At the r2SCAN level, OTa6 in C2/m (pressure: 9 GPa) shows an a of 9.289 angstrom, a lattice constant b of 11.13 angstrom, a lattice constant c of 5.051 angstrom, a mass density of 16.59 g cm⁻³, an average nearest-neighbor distance ⟨dNN⟩ of 2.251 angstrom and a shortest O–X distance (X in the first shell) of 2.166 angstrom.
According to HSE06+D3, C20H14N2 in P-1 has a calculated band gap Eg of 2.85 eV.
At the r2SCAN level, Zr6GeSb2 in P-62c shows an average volume per atom of 22.1 Å³ per atom.
According to PBEsol, AgCo7 in Fmm2 (+2% (001) biaxial strain) has a calculated band gap Eg of 0.00 eV.
According to r2SCAN, Ag4AuSnSb2 in P-4m2 has a density of states N(E) averaged over approximately EF ± 0.2 eV of 0.314 states/eV per atom.
At the r2SCAN level, Ge3SeTe2 in Pmmn (-1% biaxial strain in the (100) plane) shows a calculated band gap Eg of 0.29 eV.
At the HSE06+BSE level, O6SeY2 in I-42m (-3% (110) biaxial strain) shows a binding energy of the lowest zero-momentum exciton of 1.078 eV and a refractive index at λ = 589 nm from the Bethe–Salpeter equation of 1.978.
According to HISS+SOC, C8H5FN2O6 in P-1 has a calculated smallest direct gap of 4.407 eV.
At the HSE06 level, InGa4AlN6 in P3 (-1.5% uniaxial strain along [0001]) shows an onset of the high-absorption region (α ≥ 10/μm) of 4.199 eV, an optical reflectance for 589 nm light of 15.24 %, a RI at 589 nm of 2.281, an imaginary refractive index (589 nm) of 0.000, a RI at 193 nm of 2.756 and an imaginary refractive index (193 nm) of 0.783.
According to HSE06, In3Al3P5Sb in P3m1 (remark: doubtful: it includes the strain energy of another functional's geometry) has a heat of formation of -0.40 eV atom⁻¹.
According to MACE-MPA-0 (machine-learned potential), AuIn2Ti in P4/mmm has a Voigt–Reuss–Hill shear modulus of 36.43 GPa, a VRH Young's modulus of 96.15 GPa, an elastic stiffness c11 of 127.0 GPa, an elastic stiffness c12 of 59.09 GPa, an elastic stiffness c13 of 74.47 GPa and an elastic stiffness c33 of 132.9 GPa.
According to r2SCAN, CrAl2S4 in P-1 has a magnetic moment of 0.00 μB/atom.
According to PET-OMat-S (machine-learned potential), AuRhScSn in I-4m2 has a heat of formation of -0.63 eV atom⁻¹.
According to DD-r²SCANH, CH4N2Se in P21212 (at 3 GPa) has a calculated band gap Eg of 4.40 eV.
According to TPSS, Pd4Mg3Al in P4/mmm (P4/mmm order with 33% unlike pairs) has a calculated band gap Eg of 0.00 eV.
According to revTPSS, MoRu5 in Cmmm has a density of states N(E) averaged over approximately EF ± 0.2 eV of 1.080 states/eV per atom.
According to r2SCAN, CuMnO2 in P-1 (ε_[100] = +2%, uniaxial) has a magnetic moment of 0.00 μB/atom.
According to r2SCAN, MgO4SiZn in Cm has a median energy of optical excitations of 11.77 eV.
At the PET-OMat-S (machine-learned potential) level, Al4Co5NiTa2 in I4/mmm shows a Voigt–Reuss–Hill shear modulus of 84.55 GPa, a VRH Young's modulus of 219.8 GPa, an elastic stiffness c11 of 298.8 GPa, an elastic stiffness c12 of 102.9 GPa, an elastic stiffness c13 of 144.9 GPa and an elastic stiffness c33 of 265.5 GPa.
According to PET-MAD-S 1.6 (machine-learned potential), Zr2PbP in P63/mmc has an average volume per atom of 22.1 Å³ per atom.
At the LDA level, tetragonal CHN in I4mm (at 2 GPa) shows an average volume per atom of 9.4 Å³ per atom.
At the vdW-DF-cx level, Al6Ni5 in Immm (remark: doubtful: it includes the strain energy of another functional's geometry) shows a heat of formation of -0.61 eV atom⁻¹.
According to PBEsol+D3(BJ), Au3GeSr in P4/nmm has a density of states N(E) averaged over approximately EF ± 0.2 eV of 0.435 states/eV per atom.
According to SOGGA, La2MnFe3As4 in P-4m2 (remark: not the ground state) has a magnetic moment of 0.51 μB/atom.
According to r2SCAN, Co5MoNiTi in Pmm2 (remark: doubtful) has a heat of formation of -0.04 eV atom⁻¹.
According to vdW-DF3-opt2, Cr3Si-type Nb3Pt ((110)-plane biaxial strain: -3%, cell clamped out of plane) has a density of states N(E) averaged over approximately EF ± 0.2 eV of 1.179 states/eV per atom.
At the MS-PBEl level, Ti3Mo4 in I4/mmm (-1.6% biaxial strain in the (001) plane) shows a density of states N(E) averaged over approximately EF ± 0.2 eV of 0.996 states/eV per atom.
According to PBEsol, Cd2Hg3S6Zn in P3m1 has an average volume per atom of 24.2 Å³ per atom.
According to r²SCAN+D3(BJ), SiH8 in I-4m2 (at 1 GPa) (remark: without LO-TO splitting) has a highest optical phonon frequency at Γ of 4375 cm-1.
At the sX-LDA level, HfN2W in P-6 ((10-10)-plane biaxial strain: +1.6%, cell clamped out of plane) shows a calculated band gap Eg of 0.00 eV.
According to vdW-DF-cx, Ir4La2NOSi4 in P4/mmm has a density of states N(E) averaged over approximately EF ± 0.4 eV of 0.349 states/eV per atom.
At the LDA level, Cu3In2Sb in P4/mmm shows a heat of formation of 0.27 eV atom⁻¹.